Calculations on amorphous Al0.38Ba0.24Si0.21La0.17O0.774N0.474 with r2SCAN+rVV10 (remark: a learned potential made the glass) yield a density ρ of 4.431 g/cm3, a Young's modulus of 81.1 GPa, an average coordination number of the cations of 5.20, a bond length averaged over all bonds of 2.293 Å and a formation energy per atom of -2.50 eV atom⁻¹.

Calculations on amorphous Fe62Ni21B7P10 with DFT (r2SCAN) (remark: a learned potential made the glass) yield a density ρ of 7.501 g/cm3, a mean coordination of 12.1, a bond length averaged over all bonds of 2.505 Å and a formation energy per atom of -0.0511 eV atom⁻¹.

With r2SCAN+rVV10, we obtain for amorphous (Ta2O5)0.702(SiO2)0.158(Al2O3)0.053(HfO2)0.088 (remark: a learned potential made the glass) a density ρ of 6.984 g/cm3, a Young's modulus of 88.7 GPa, an average coordination number of the cations of 5.35, a bond length averaged over all bonds of 1.926 Å and a formation energy per atom of -3.05 eV atom⁻¹.

With DFT (r2SCAN), we obtain for amorphous Co55Al18Sc5B22 (remark: a learned potential made the glass) a density ρ of 6.583 g/cm3, a mean coordination of 12.0, a bond length averaged over all bonds of 2.458 Å and a formation energy per atom of -0.171 eV atom⁻¹.

With r2SCAN+rVV10, we obtain for amorphous (SiO2)0.582(MgO)0.201(ZrO2)0.159(Al2O3)0.058 (remark: a learned potential made the glass) a density ρ of 3.051 g/cm3, a Young's modulus of 88.2 GPa, an average coordination number of the cations of 4.45, a bond length averaged over all bonds of 1.818 Å and a formation energy per atom of -3.09 eV atom⁻¹.

With a learned potential, we obtain for amorphous Ge18Si9Sb9S64 a density ρ of 2.638 g/cm3, an atomic number density of 33.74 atoms/nm³ and a mean coordination number ⟨r⟩ of 2.645.

With a learned potential, we obtain for amorphous As24Te48.6Se27.4 a density ρ of 5.096 g/cm3, an atomic number density of 30.19 atoms/nm³ and a mean coordination number ⟨r⟩ of 2.35.

With r2SCAN+rVV10, we obtain for amorphous Al58Si25Ti11La6 oxide (remark: a learned potential made the glass) a density ρ of 3.273 g/cm3, a Young's modulus of 115 GPa, an average coordination number of the cations of 4.73, a bond length averaged over all bonds of 1.857 Å and a formation energy per atom of -3.18 eV atom⁻¹.

With r2SCAN+rVV10, we obtain for amorphous (In2O3)0.538(ZnO)0.277(SnO2)0.185 (remark: a learned potential made the glass) a density ρ of 6.727 g/cm3, a Young's modulus of 109 GPa, an average coordination number of the cations of 5.47, a bond length averaged over all bonds of 2.127 Å and a formation energy per atom of -1.75 eV atom⁻¹.

With r2SCAN+rVV10, we obtain for amorphous Ge26Te11Se45S18 (remark: a learned potential made the glass) a density ρ of 3.973 g/cm3, a Young's modulus of 14.7 GPa, a mean coordination of 2.52, a bond length averaged over all bonds of 2.371 Å and a formation energy per atom of -0.165 eV atom⁻¹.

Calculations on amorphous 67SiO2-26.6ZnO-6.4Al2O3 (mol%) with r2SCAN+rVV10 (remark: a learned potential made the glass) yield a density ρ of 2.865 g/cm3, a Young's modulus of 66.5 GPa, an average coordination number of the cations of 4.03, a bond length averaged over all bonds of 1.733 Å and a formation energy per atom of -2.71 eV atom⁻¹.

Calculations on amorphous Ge16Si24Se16S44 with r2SCAN+rVV10 (remark: a learned potential made the glass) yield a density ρ of 2.750 g/cm3, a Young's modulus of 15.3 GPa, a mean coordination of 2.77, a bond length averaged over all bonds of 2.268 Å and a formation energy per atom of -0.436 eV atom⁻¹.

With r2SCAN+rVV10, we obtain for amorphous Nb50Pb50 oxide (remark: a learned potential made the glass) a density ρ of 6.444 g/cm3, a Young's modulus of 48.2 GPa, an average coordination number of the cations of 5.52, a bond length averaged over all bonds of 2.236 Å and a formation energy per atom of -2.32 eV atom⁻¹.

With r2SCAN+rVV10, we obtain for amorphous Ge5Te78S17 (remark: a learned potential made the glass) a density ρ of 5.260 g/cm3, a Young's modulus of 18.7 GPa, a mean coordination of 2.32, a bond length averaged over all bonds of 2.698 Å and a formation energy per atom of 0.0756 eV atom⁻¹.

With r2SCAN+rVV10, we obtain for amorphous 82.6SiO2-8.7Al2O3-8.7CaO (mol%) (remark: a learned potential made the glass) a density ρ of 2.431 g/cm3, a Young's modulus of 77.2 GPa, an average coordination number of the cations of 4.15, a bond length averaged over all bonds of 1.730 Å and a formation energy per atom of -3.03 eV atom⁻¹.

With r2SCAN+rVV10, we obtain for amorphous Ta82Zn18 oxide (remark: a learned potential made the glass) a density ρ of 7.401 g/cm3, a Young's modulus of 90.7 GPa, an average coordination number of the cations of 5.43, a bond length averaged over all bonds of 1.964 Å and a formation energy per atom of -2.87 eV atom⁻¹.

With r2SCAN+rVV10, we obtain for amorphous (ZrO2)0.421(HfO2)0.409(Al2O3)0.17 (remark: a learned potential made the glass) a density ρ of 6.529 g/cm3, a Young's modulus of 147 GPa, an average coordination number of the cations of 5.98, a bond length averaged over all bonds of 2.052 Å and a formation energy per atom of -3.57 eV atom⁻¹.

With r2SCAN+rVV10, we obtain for amorphous Hf78Zr12Ti10 oxide (remark: a learned potential made the glass) a density ρ of 8.516 g/cm3, a Young's modulus of 145 GPa, an average coordination number of the cations of 6.38, a bond length averaged over all bonds of 2.094 Å and a formation energy per atom of -3.68 eV atom⁻¹.

With r2SCAN+rVV10, we obtain for amorphous Ge44Te24S18Se14 (remark: a learned potential made the glass) a density ρ of 4.674 g/cm3, a Young's modulus of 28.1 GPa, a mean coordination of 2.85, a bond length averaged over all bonds of 2.499 Å and a formation energy per atom of -0.0883 eV atom⁻¹.

Calculations on amorphous Sb23Ga17Se60 with r2SCAN+rVV10 (remark: a learned potential made the glass) yield a density ρ of 5.002 g/cm3, a Young's modulus of 24.3 GPa, a mean coordination of 2.81, a bond length averaged over all bonds of 2.539 Å and a formation energy per atom of -0.372 eV atom⁻¹.

With r2SCAN+rVV10, we obtain for amorphous (HfO2)0.54(Ta2O5)0.219(Nb2O5)0.182(Y2O3)0.058 (remark: a learned potential made the glass) a density ρ of 7.203 g/cm3, a Young's modulus of 96.7 GPa, an average coordination number of the cations of 6.01, a bond length averaged over all bonds of 2.047 Å and a formation energy per atom of -3.28 eV atom⁻¹.

With DFT (r2SCAN), we obtain for amorphous Fe55Co21P24 (remark: a learned potential made the glass) a density ρ of 7.305 g/cm3, a mean coordination of 12.2, a bond length averaged over all bonds of 2.539 Å and a formation energy per atom of -0.162 eV atom⁻¹.

Calculations on amorphous Co60Fe29P11 with DFT (r2SCAN) (remark: a learned potential made the glass) yield a density ρ of 8.059 g/cm3, a mean coordination of 12.5, a bond length averaged over all bonds of 2.529 Å and a formation energy per atom of -0.0340 eV atom⁻¹.

Calculations on amorphous Hf0.93Al0.07O1.174N0.527 with r2SCAN+rVV10 (remark: a learned potential made the glass) yield a density ρ of 9.647 g/cm3, a Young's modulus of 168 GPa, an average coordination number of the cations of 6.04, a bond length averaged over all bonds of 2.115 Å and a formation energy per atom of -3.03 eV atom⁻¹.

Calculations on amorphous Zn52Ga32In16 oxide with r2SCAN+rVV10 (remark: a learned potential made the glass) yield a density ρ of 5.589 g/cm3, a Young's modulus of 94.5 GPa, an average coordination number of the cations of 4.48, a bond length averaged over all bonds of 1.984 Å and a formation energy per atom of -1.74 eV atom⁻¹.

With DFT (r2SCAN), we obtain for amorphous Co80Y20 (at.%) (remark: a learned potential made the glass) a density ρ of 7.372 g/cm3, a mean coordination of 12.0, a bond length averaged over all bonds of 2.718 Å and a formation energy per atom of 0.0169 eV atom⁻¹.

With r2SCAN+rVV10, we obtain for amorphous Ge21Te55Se24 (remark: a learned potential made the glass) a density ρ of 5.059 g/cm3, a Young's modulus of 17.6 GPa, a mean coordination of 2.46, a bond length averaged over all bonds of 2.589 Å and a formation energy per atom of -0.00934 eV atom⁻¹.

Calculations on amorphous Ge17As23Sb19Te41 with r2SCAN+rVV10 (remark: a learned potential made the glass) yield a density ρ of 5.567 g/cm3, a Young's modulus of 26.1 GPa, a mean coordination of 2.83, a bond length averaged over all bonds of 2.698 Å and a formation energy per atom of 0.0594 eV atom⁻¹.

Calculations on amorphous (SiO2)0.655(Al2O3)0.099(ZnO)0.175(Na2O)0.07 with r2SCAN+rVV10 (remark: a learned potential made the glass) yield a density ρ of 2.681 g/cm3, a Young's modulus of 66.0 GPa, an average coordination number of the cations of 4.22, a bond length averaged over all bonds of 1.834 Å and a formation energy per atom of -2.80 eV atom⁻¹.

Calculations on amorphous As31Sb17Si9Te43 with a learned potential yield a density ρ of 5.267 g/cm3, an atomic number density of 31.31 atoms/nm³ and a mean coordination number ⟨r⟩ of 2.863.

With r2SCAN+rVV10, we obtain for amorphous Si0.93Zr0.07O0.58N0.947 (remark: a learned potential made the glass) a density ρ of 3.052 g/cm3, a Young's modulus of 184 GPa, an average coordination number of the cations of 4.13, a bond length averaged over all bonds of 1.748 Å and a formation energy per atom of -1.75 eV atom⁻¹.

With a learned potential, we obtain for amorphous As44Te12.3Se43.7 a density ρ of 4.501 g/cm3, an atomic number density of 32.59 atoms/nm³ and a mean coordination number ⟨r⟩ of 2.46.